Relaxed structures from a DFT study of S on Ge's site at the perfect screw dislocation in Ge (Fd-3m)

They can include metastable forms and reference structures, such as a clean host or a free molecule. Learned potentials proposed many of the starting structures, and made any amorphous part.

The defect in the dipole's cell (Ge575S, charge +2, net moment 0.7 μB), relaxed in r2SCAN:
576
Lattice="21.2816 -19.7002 2.0054 20.7081 19.7002 -2.014 0 0 16.0607" pbc="T T T"
Ge 30.173 10.252 -1.004
Ge 27.841 9.474 -0.78
Ge 13.864 6.906 -0.667
Ge 13.87 9.367 -0.734
Ge 25.525 6.192 -0.571
Ge 16.189 10.203 -0.587
Ge 23.175 10.285 -0.574
Ge 25.487 13.592 -0.612
Ge 18.553 6.137 -0.496
Ge 20.867 6.981 -0.487
Ge 20.858 9.442 -0.529
Ge 16.19 12.663 -0.548
Ge 23.169 12.748 -0.518
Ge 18.503 13.506 -0.473
Ge 18.584 3.679 -0.351
Ge 18.48 15.964 -0.33
Ge 20.783 16.823 -0.311
Ge 14.186 -0.474 0.045
Ge 33.942 0.346 -0.013
Ge 16.444 0.378 -0.039
Ge 40.805 0.406 0.006
Ge 20.712 19.278 -0.048
Ge 5.835 0.474 0.085
Ge 25.746 -3.661 0.405
Ge 14.112 -2.938 0.373
Ge 5.713 2.923 0.375
Ge 36.074 3.613 0.42
Ge 30.115 0.581 0.487
Ge 28.068 -2.828 0.571
Ge 33.728 2.795 0.575
Ge 8.045 3.674 0.629
Ge 11.825 -6.295 0.749
Ge 11.833 -3.875 0.668
Ge 8.045 6.153 0.731
Ge 30.469 -6.961 0.869
Ge 31.351 6.972 0.882
Ge 10.361 9.42 1.005
Ge 31.357 9.434 0.953
Ge 9.471 -6.986 1.084
Ge 10.36 6.952 1.086
Ge 32.784 -6.167 1.224
Ge 29.001 6.266 1.203
Ge 12.697 10.192 1.23
Ge 28.988 3.838 1.288
Ge 26.676 10.292 1.275
Ge 26.674 12.761 1.342
Ge 32.798 -3.683 1.365
Ge 7.063 -2.773 1.438
Ge 12.75 2.798 1.399
Ge 15.05 6.103 1.387
Ge 24.356 7.011 1.446
Ge 17.364 9.399 1.436
Ge 24.35 9.472 1.416
Ge 15.069 3.642 1.542
Ge 22.04 6.169 1.527
Ge 17.369 6.939 1.485
Ge 19.68 10.24 1.478
Ge 19.672 12.7 1.527
Ge 15.021 13.474 1.452
Ge 21.984 13.545 1.514
Ge 4.75 -3.639 1.562
Ge 35.132 -2.943 1.614
Ge 26.705 2.917 1.58
Ge 10.751 -0.566 1.674
Ge 19.758 2.858 1.691
Ge 22.064 3.708 1.665
Ge 21.952 16.003 1.665
Ge 26.671 0.452 1.89
Ge 17.537 -0.452 2.028
Ge 35.045 -0.504 1.993
Ge 24.4 -0.397 1.976
Ge 2.286 0.44 1.99
Ge 12.968 0.37 1.961
Ge 19.839 0.402 1.97
Ge 37.346 0.379 2.019
Ge 6.971 -0.338 2.115
Ge 20.039 -16.839 2.283
Ge 22.345 -15.983 2.301
Ge 22.236 -3.697 2.3
Ge 17.593 -2.91 2.275
Ge 24.542 -2.843 2.345
Ge 22.321 -13.524 2.438
Ge 19.956 -7 2.441
Ge 22.271 -6.156 2.449
Ge 15.285 -3.754 2.382
Ge 37.265 2.826 2.377
Ge 4.542 3.741 2.389
Ge 17.654 -12.771 2.485
Ge 24.636 -12.683 2.512
Ge 17.646 -10.305 2.534
Ge 24.635 -10.221 2.546
Ge 19.966 -9.463 2.488
Ge 15.3 -6.212 2.526
Ge 15.329 -13.611 2.581
Ge 26.957 -6.92 2.62
Ge 10.623 -2.891 2.614
Ge 12.985 -9.497 2.74
Ge 26.953 -9.379 2.685
Ge 12.987 -7.045 2.743
Ge 29.315 -3.658 2.699
Ge 32.533 3.663 2.709
Ge 29.297 -6.131 2.816
Ge 9.198 3.008 2.762
Ge 32.542 6.13 2.818
Ge 9.1 0.599 3.048
Ge 30.174 10.269 3.017
Ge 30.09 0.621 3.078
Ge 33.987 -7.053 3.234
Ge 8.298 -6.128 3.162
Ge 30.181 3.037 3.246
Ge 11.548 6.112 3.165
Ge 8.313 -3.653 3.283
Ge 11.55 3.642 3.311
Ge 27.84 7.025 3.27
Ge 13.871 9.384 3.285
Ge 27.843 9.484 3.26
Ge 31.62 -2.889 3.372
Ge 13.874 6.922 3.354
Ge 16.192 10.205 3.43
Ge 23.171 10.277 3.439
Ge 25.483 13.579 3.391
Ge 18.545 6.13 3.517
Ge 25.521 6.203 3.451
Ge 20.861 6.975 3.525
Ge 20.854 9.435 3.484
Ge 16.19 12.664 3.469
Ge 23.165 12.739 3.494
Ge 18.502 13.509 3.545
Ge 36.298 -3.771 3.614
Ge 3.545 -2.836 3.63
Ge 16.259 2.82 3.611
Ge 25.534 3.744 3.58
Ge 38.6 -2.916 3.706
Ge 23.23 2.896 3.695
Ge 18.573 3.669 3.661
Ge 18.481 15.969 3.692
Ge 20.783 16.825 3.711
Ge 27.946 -0.348 3.885
Ge 38.555 -0.46 3.971
Ge 3.376 -0.392 3.988
Ge 21.003 -0.42 4.004
Ge 16.306 0.372 3.984
Ge 23.285 0.44 3.965
Ge 40.847 0.402 4.007
Ge 20.703 19.278 4.003
Ge 13.987 -0.488 4.095
Ge 33.978 0.379 4.072
Ge 5.634 0.46 4.066
Ge 23.52 -16.807 4.282
Ge 18.868 -16.025 4.328
Ge 18.762 -3.73 4.3
Ge 21.066 -2.876 4.274
Ge 31.774 -0.58 4.348
Ge 18.79 -6.189 4.442
Ge 25.74 -3.643 4.417
Ge 14.111 -2.937 4.387
Ge 5.71 2.923 4.393
Ge 36.075 3.65 4.445
Ge 18.836 -13.564 4.471
Ge 25.807 -13.501 4.523
Ge 21.152 -12.719 4.457
Ge 21.142 -10.258 4.498
Ge 23.461 -9.417 4.538
Ge 16.476 -7.027 4.52
Ge 23.453 -6.953 4.483
Ge 28.056 -2.783 4.541
Ge 14.167 -12.784 4.637
Ge 16.481 -9.488 4.558
Ge 25.772 -6.11 4.58
Ge 11.777 -3.686 4.644
Ge 33.758 2.81 4.598
Ge 28.128 -12.687 4.695
Ge 14.165 -10.327 4.698
Ge 28.129 -10.23 4.708
Ge 7.989 3.859 4.684
Ge 11.781 -6.165 4.75
Ge 7.999 6.278 4.762
Ge 30.47 -6.995 4.889
Ge 31.352 6.965 4.894
Ge 30.459 -9.454 4.962
Ge 10.365 9.42 5.021
Ge 31.355 9.429 4.965
Ge 9.466 -6.964 5.11
Ge 10.354 6.962 5.096
Ge 32.823 -6.305 5.225
Ge 29.027 6.188 5.24
Ge 32.839 -3.884 5.302
Ge 29.014 3.725 5.342
Ge 12.7 10.185 5.268
Ge 26.658 10.316 5.292
Ge 7.073 -2.814 5.42
Ge 12.761 2.761 5.448
Ge 15.047 6.094 5.408
Ge 24.344 9.474 5.433
Ge 26.658 12.772 5.362
Ge 22.032 6.173 5.542
Ge 17.369 6.932 5.504
Ge 24.346 7.013 5.464
Ge 17.364 9.395 5.453
Ge 19.682 10.238 5.494
Ge 19.676 12.7 5.542
Ge 15.02 13.474 5.471
Ge 21.991 13.548 5.53
Ge 4.755 -3.66 5.564
Ge 35.114 -2.944 5.613
Ge 26.697 2.928 5.596
Ge 15.077 3.624 5.567
Ge 9.067 0.553 5.691
Ge 19.75 2.86 5.704
Ge 22.055 3.714 5.679
Ge 21.964 16.01 5.68
Ge 26.781 0.475 5.878
Ge 17.535 -0.455 5.994
Ge 35.189 -0.484 5.976
Ge 6.851 -0.386 5.982
Ge 24.477 -0.388 5.988
Ge 19.818 0.403 5.958
Ge 37.445 0.375 6.031
Ge 12.851 0.326 6.126
Ge 2.291 0.437 6.063
Ge 20.049 -16.844 6.297
Ge 22.353 -15.993 6.313
Ge 22.241 -3.689 6.316
Ge 17.586 -2.91 6.282
Ge 15.281 -3.758 6.401
Ge 24.549 -2.835 6.364
Ge 37.281 2.82 6.378
Ge 4.54 3.741 6.403
Ge 22.327 -13.533 6.453
Ge 17.662 -12.753 6.503
Ge 24.641 -12.692 6.527
Ge 19.97 -9.453 6.507
Ge 19.96 -6.993 6.46
Ge 15.301 -6.217 6.533
Ge 22.275 -6.149 6.467
Ge 15.343 -13.589 6.607
Ge 17.653 -10.292 6.552
Ge 24.632 -10.233 6.56
Ge 26.947 -6.955 6.625
Ge 9.198 2.877 6.631
Ge 12.98 -9.492 6.725
Ge 26.957 -9.421 6.692
Ge 12.979 -7.032 6.707
Ge 29.267 -3.677 6.666
Ge 32.508 3.647 6.719
Ge 29.272 -6.146 6.816
Ge 10.626 -3.019 6.778
Ge 32.526 6.121 6.835
Ge 31.714 -0.626 6.956
Ge 30.172 10.259 7.03
Ge 10.722 -0.61 7.062
Ge 8.278 -6.124 7.188
Ge 31.616 -3.04 7.213
Ge 11.527 6.109 7.175
Ge 33.993 -7.068 7.278
Ge 8.274 -3.654 7.332
Ge 30.181 2.916 7.335
Ge 11.51 3.636 7.297
Ge 27.827 7.048 7.251
Ge 13.869 9.369 7.309
Ge 27.835 9.494 7.256
Ge 13.864 6.908 7.372
Ge 16.189 10.201 7.446
Ge 25.489 13.589 7.422
Ge 18.554 6.137 7.537
Ge 25.518 6.203 7.462
Ge 20.869 6.98 7.546
Ge 20.859 9.441 7.504
Ge 23.176 10.284 7.459
Ge 16.189 12.662 7.483
Ge 23.169 12.747 7.515
Ge 36.29 -3.768 7.609
Ge 3.567 -2.84 7.639
Ge 16.28 2.826 7.639
Ge 25.527 3.746 7.6
Ge 18.502 13.505 7.56
Ge 38.59 -2.915 7.724
Ge 23.222 2.897 7.705
Ge 18.586 3.678 7.683
Ge 18.479 15.965 7.702
Ge 20.782 16.822 7.723
Ge 33.834 0.316 7.914
Ge 23.265 0.439 7.948
Ge 38.537 -0.463 8.021
Ge 3.516 -0.392 8.017
Ge 20.97 -0.419 8.003
Ge 27.804 -0.398 7.984
Ge 16.449 0.38 7.994
Ge 40.815 0.404 8.044
Ge 20.706 19.278 7.994
Ge 14.19 -0.472 8.077
Ge 5.834 0.474 8.12
Ge 30.001 0.588 8.183
Ge 23.515 -16.805 8.309
Ge 18.875 -16.021 8.339
Ge 18.755 -3.724 8.313
Ge 21.06 -2.874 8.287
Ge 25.738 -3.667 8.428
Ge 14.115 -2.936 8.404
Ge 5.712 2.923 8.408
Ge 36.068 3.625 8.44
Ge 18.842 -13.562 8.483
Ge 25.808 -13.501 8.548
Ge 21.155 -12.72 8.468
Ge 21.144 -10.261 8.512
Ge 16.467 -7.027 8.538
Ge 23.449 -6.962 8.498
Ge 18.782 -6.185 8.457
Ge 16.475 -9.487 8.575
Ge 23.46 -9.421 8.552
Ge 25.767 -6.129 8.589
Ge 28.052 -2.822 8.559
Ge 33.753 2.757 8.565
Ge 14.151 -12.77 8.652
Ge 14.148 -10.302 8.711
Ge 11.835 -3.872 8.699
Ge 8.045 3.674 8.661
Ge 28.121 -12.668 8.761
Ge 28.123 -10.217 8.752
Ge 11.827 -6.292 8.78
Ge 8.044 6.154 8.763
Ge 30.462 -6.988 8.891
Ge 31.351 6.976 8.91
Ge 30.46 -9.45 8.976
Ge 10.359 9.422 9.038
Ge 31.36 9.437 8.983
Ge 9.472 -6.981 9.116
Ge 10.359 6.954 9.12
Ge 32.791 -6.23 9.228
Ge 28.996 6.288 9.236
Ge 32.808 -3.778 9.284
Ge 28.987 3.87 9.308
Ge 12.691 10.206 9.275
Ge 26.677 10.292 9.318
Ge 12.751 2.8 9.432
Ge 15.05 6.107 9.424
Ge 26.675 12.761 9.38
Ge 7.065 -2.773 9.47
Ge 17.37 6.94 9.518
Ge 24.357 7.012 9.484
Ge 17.363 9.4 9.47
Ge 24.351 9.473 9.451
Ge 19.68 10.241 9.511
Ge 15.014 13.478 9.48
Ge 21.983 13.545 9.547
Ge 4.751 -3.642 9.595
Ge 35.106 -2.948 9.616
Ge 26.709 2.926 9.6
Ge 15.069 3.644 9.577
Ge 22.042 6.169 9.563
Ge 19.671 12.7 9.56
Ge 10.753 -0.565 9.706
Ge 19.761 2.858 9.727
Ge 22.067 3.708 9.703
Ge 21.952 16.003 9.697
Ge 34.981 -0.5 9.934
Ge 26.62 0.462 9.914
Ge 24.367 -0.394 10.01
Ge 2.282 0.44 10.029
Ge 12.971 0.372 9.992
Ge 19.843 0.403 10.013
Ge 37.301 0.37 10.028
Ge 17.541 -0.451 10.065
Ge 6.973 -0.339 10.148
Ge 20.04 -16.84 10.316
Ge 22.345 -15.984 10.333
Ge 22.236 -3.697 10.329
Ge 17.595 -2.91 10.309
Ge 15.287 -3.753 10.414
Ge 24.54 -2.839 10.369
Ge 37.252 2.82 10.395
Ge 4.542 3.744 10.421
Ge 22.321 -13.525 10.47
Ge 17.657 -12.765 10.514
Ge 24.634 -12.686 10.543
Ge 19.967 -9.46 10.519
Ge 19.957 -6.999 10.472
Ge 22.271 -6.155 10.48
Ge 15.336 -13.606 10.606
Ge 17.649 -10.302 10.565
Ge 24.632 -10.225 10.576
Ge 26.95 -6.931 10.643
Ge 15.302 -6.211 10.557
Ge 10.625 -2.891 10.646
Ge 26.948 -9.386 10.713
Ge 29.293 -3.678 10.68
Ge 32.546 3.647 10.689
Ge 12.987 -9.494 10.77
Ge 12.989 -7.043 10.774
Ge 29.284 -6.142 10.829
Ge 30.079 0.607 10.756
Ge 9.198 3.01 10.794
Ge 32.546 6.115 10.836
Ge 30.177 10.265 11.05
Ge 9.102 0.6 11.079
Ge 8.299 -6.128 11.195
Ge 31.622 -2.962 11.246
Ge 30.203 2.988 11.21
Ge 11.548 6.116 11.197
Ge 33.974 -7.033 11.278
Ge 8.315 -3.653 11.315
Ge 11.55 3.644 11.343
Ge 27.85 7.011 11.316
Ge 13.865 9.399 11.325
Ge 27.848 9.475 11.303
Ge 13.871 6.932 11.39
Ge 25.483 13.579 11.425
Ge 18.546 6.13 11.549
Ge 25.527 6.199 11.486
Ge 20.855 9.435 11.516
Ge 16.19 10.212 11.461
Ge 23.172 10.277 11.473
Ge 16.184 12.672 11.499
Ge 23.166 12.738 11.526
Ge 36.284 -3.764 11.619
Ge 16.261 2.818 11.643
Ge 25.549 3.739 11.611
Ge 20.861 6.974 11.558
Ge 18.498 13.513 11.575
Ge 38.586 -2.912 11.732
Ge 3.546 -2.837 11.662
Ge 23.243 2.894 11.731
Ge 18.574 3.668 11.694
Ge 18.472 15.974 11.718
Ge 20.776 16.827 11.74
Ge 27.999 -0.326 11.836
Ge 31.711 -0.648 11.946
Ge 38.505 -0.456 11.996
Ge 3.379 -0.392 12.021
Ge 16.307 0.371 12.018
Ge 23.302 0.439 12.019
Ge 40.814 0.403 12.041
Ge 20.693 19.281 12.027
Ge 13.987 -0.489 12.127
Ge 21.015 -0.419 12.051
Ge 33.903 0.364 12.06
Ge 5.636 0.462 12.098
Ge 23.519 -16.806 12.315
Ge 18.766 -3.729 12.332
Ge 21.073 -2.876 12.307
Ge 18.858 -16.028 12.356
Ge 25.755 -3.632 12.438
Ge 14.111 -2.938 12.419
Ge 5.711 2.925 12.424
Ge 18.833 -13.566 12.5
Ge 21.15 -12.719 12.487
Ge 21.144 -10.256 12.529
Ge 23.459 -6.948 12.513
Ge 18.792 -6.189 12.473
Ge 28.072 -2.753 12.527
Ge 36.059 3.637 12.466
Ge 25.808 -13.498 12.554
Ge 16.481 -9.488 12.588
Ge 23.464 -9.413 12.569
Ge 16.477 -7.027 12.552
Ge 25.782 -6.101 12.605
Ge 33.735 2.797 12.604
Ge 14.166 -12.785 12.66
Ge 28.129 -12.68 12.727
Ge 14.166 -10.329 12.728
Ge 28.131 -10.221 12.738
Ge 11.778 -3.687 12.676
Ge 7.99 3.863 12.715
Ge 11.782 -6.167 12.781
Ge 8.001 6.283 12.793
Ge 30.468 -6.974 12.912
Ge 31.359 6.948 12.914
Ge 30.46 -9.438 12.993
Ge 31.357 9.417 12.994
Ge 9.467 -6.967 13.142
Ge 10.356 6.971 13.127
Ge 10.365 9.433 13.052
Ge 32.802 -6.234 13.269
Ge 32.808 -3.78 13.301
Ge 29.053 6.126 13.27
Ge 12.691 10.22 13.302
Ge 26.661 10.312 13.326
Ge 29.062 3.631 13.362
Ge 15.048 6.091 13.435
Ge 26.659 12.77 13.395
Ge 7.073 -2.814 13.45
Ge 12.76 2.76 13.478
Ge 17.368 6.934 13.533
Ge 24.349 7.009 13.496
Ge 17.363 9.397 13.482
Ge 24.346 9.47 13.465
Ge 19.681 10.24 13.523
Ge 15.016 13.483 13.504
Ge 4.756 -3.66 13.596
Ge 35.112 -2.953 13.635
Ge 26.722 2.913 13.626
Ge 15.076 3.622 13.595
Ge 22.034 6.171 13.574
Ge 19.675 12.702 13.57
Ge 21.99 13.549 13.558
Ge 9.068 0.553 13.72
Ge 19.754 2.858 13.735
Ge 22.06 3.711 13.71
Ge 21.962 16.011 13.707
Ge 26.887 0.465 13.9
Ge 17.537 -0.457 14.027
Ge 35.104 -0.502 13.975
Ge 6.853 -0.386 14.011
Ge 24.549 -0.387 14.028
Ge 19.821 0.402 13.996
Ge 2.285 0.439 14.089
Ge 37.381 0.373 14.07
Ge 12.848 0.325 14.156
Ge 20.041 -16.842 14.325
Ge 22.35 -15.99 14.344
Ge 22.254 -3.686 14.348
Ge 17.587 -2.912 14.313
Ge 15.281 -3.76 14.432
Ge 24.569 -2.834 14.394
Ge 37.265 2.82 14.404
Ge 4.54 3.745 14.432
Ge 22.329 -13.528 14.483
Ge 17.656 -12.758 14.532
Ge 19.97 -9.454 14.537
Ge 19.963 -6.992 14.491
Ge 22.28 -6.147 14.497
Ge 15.336 -13.599 14.632
Ge 24.646 -12.682 14.558
Ge 17.651 -10.295 14.581
Ge 24.642 -10.218 14.591
Ge 15.301 -6.219 14.563
Ge 26.971 -9.395 14.723
Ge 12.978 -7.036 14.739
Ge 26.968 -6.919 14.656
Ge 29.262 -3.598 14.69
Ge 9.199 2.877 14.66
Ge 32.526 3.642 14.742
Ge 12.98 -9.498 14.754
Ge 29.306 -6.095 14.848
Ge 10.625 -3.02 14.808
Ge 32.528 6.12 14.866
Ge 10.72 -0.611 15.092
Ge 8.278 -6.125 15.218
Ge 11.527 6.109 15.202
Ge 33.974 -7.017 15.319
Ge 31.63 -2.978 15.306
Ge 11.51 3.636 15.325
Ge 27.84 7.018 15.27
Ge 8.274 -3.656 15.362
S 31.814 -0.573 15.427
Ge 30.24 2.857 15.41
Ge 36.282 -3.76 15.646
Ge 25.54 3.733 15.627
Ge 3.565 -2.838 15.667
Ge 16.279 2.824 15.666
Ge 23.231 2.892 15.734
Ge 38.586 -2.912 15.755
Ge 38.521 -0.459 16.044
Ge 3.517 -0.39 16.041
Ge 20.991 -0.42 16.032
Ge 27.925 -0.41 16.046
Ge 23.297 0.434 15.974
Ge 23.515 -16.802 16.338
Ge 18.758 -3.724 16.343
Ge 21.066 -2.875 16.316
Ge 18.866 -16.024 16.369
Ge 18.837 -13.565 16.512
Ge 21.152 -12.72 16.498
Ge 21.145 -10.26 16.542
Ge 23.456 -6.957 16.529
Ge 18.783 -6.186 16.487
Ge 25.811 -13.496 16.577
Ge 16.475 -9.489 16.604
Ge 23.463 -9.418 16.583
Ge 16.467 -7.028 16.568
Ge 25.777 -6.121 16.624
Ge 14.153 -12.776 16.681
Ge 14.147 -10.305 16.742
Ge 28.124 -12.659 16.791
Ge 28.129 -10.203 16.783
Ge 30.466 -9.433 17.007
